* Si(SiH3)3-Br + OH⁻ (Si-Br cleavage in water, cluster model of halogen-etched Si), reactants plus 2 explicit H2O, etchant conc. 1 M, direct non-adduct route: PBE0-D3(BJ)/SMD//B3LYP-D4 (remark: this method missed its lab check; the change with temperature is unreliable; rough, as its top isn't a saddle) log10 of the pseudo-first-order Eyring rate constant per bond in s⁻¹ at 80 °C and 1 mol/L etchant 5.5
* reaction of Hf(OH)F2–OHf(OH)3 (model compound for HfO2) with HF and the H3O⁺ ion that cleaves the Hf–O linkage in water, with 3 extra waters treated explicitly, 1 mol L⁻¹ preassembled etchant, metal first coordinates the incoming group: LC-ωPBE-D3(BJ)/SMD//B3LYP-D4 (remark: this method missed its lab check; the change with temperature is unreliable; the metal has fewer neighbors than in many solids, so may react far more easily than its film; the metal may hold too few waters; ωB97M-V's barriers on metals are below measured ones; forms with a further bridge, which can be much lower, were left out) log10 of the reaction rate per bond in 1/s from the Eyring equation at 80 °C with the preassociated etchant complex at 1 M 3.8
* aqueous cleavage of the Si-O bond of Si(OH)3-OB(OH)3⁻ (a cluster model of borosilicate glass) by OH⁻ with N(CH3)4⁺, associative mechanism, 3 additional explicit waters, preformed etchant complex at 1 mol/L: PBE0-D3(BJ)/SMD//B3LYP-D4 (remark: this method missed its lab check; the change with temperature is unreliable) log10 of the reaction rate per bond in 1/s from the Eyring equation at 80 °C with the preassociated etchant complex at 1 M 1.7
* aqueous cleavage of the Si-Cl bond of Si(OSiH3)3-Cl (a cluster model of SiO2 with leftover Cl) by F⁻, associative pathway, 3 additional explicit waters, etchant concentration 1 mol/L: r2SCAN-D4/SMD//B3LYP-D4 (remark: this method missed its lab check; the change with temperature is unreliable) log10 of the pseudo-first-order Eyring rate constant per bond in s⁻¹ at 80 °C and 1 mol/L etchant 5.7
* the aqueous cleavage of the Si-O bond of Si(OH)3-OH by water (helped by NH4⁺), 3 further explicit waters, etchant at 1 mol/L, associative path: DLPNO-CCSD(T)/CBS//B3LYP-D4 plus ωB97M-V/SMD solvation (remark: this method missed its lab check; the change with temperature is unreliable) log10 of the pseudo-first-order Eyring rate constant per bond in s⁻¹ at 80 °C and 1 mol/L etchant -3.7
* the aqueous cleavage of the Ge-O bond of Ge(OH)3-OSiH3 (a cluster model of SiGe's oxide) by F⁻, 1 further explicit water, etchant at 1 mol/L, associative path: ωB97M-V/C-PCM//B3LYP-D4 (remark: this method missed its lab check; the change with temperature is unreliable; with so few waters the barrier may be far off) log10 of the pseudo-first-order Eyring rate constant per bond in s⁻¹ at 80 °C and 1 mol/L etchant 4.7
* Sn-O bond cleavage of the Sn(OH)3-OGa(OH)2(H2O) cluster for an oxide of In, Ga, Zn or Sn such as IGZO or ITO, by HCl in aqueous solution, with 3 extra waters treated explicitly, 1 mol L⁻¹ preassembled etchant, metal first coordinates the incoming group: r2SCAN-D4/SMD//B3LYP-D4 (remark: this method missed its lab check; the metal has fewer neighbors than in many solids, so may react far more easily than its film; the metal may hold too few waters; ωB97M-V's barriers on metals are below measured ones; forms with a further bridge, which can be much lower, were left out) log10 of the reaction rate per bond in 1/s from the Eyring equation at 25 °C with the preassociated etchant complex at 1 M 3.9
* Si–N bond-breaking reaction between HF2⁻ and a cluster mimicking silicon nitride (Si(NHSiH3)(OH)2-NHSiH3) under aqueous conditions, associative pathway, 3 additional explicit waters, etchant concentration 1 mol/L: PBE0-D3(BJ)/SMD//B3LYP-D4 (remark: this method missed its lab check; the change with temperature is unreliable; ωB97M-V's Si-N barriers are far below those from measured etch rates) log10 of the pseudo-first-order Eyring rate constant per bond in s⁻¹ at 80 °C and 1 mol/L etchant 2.9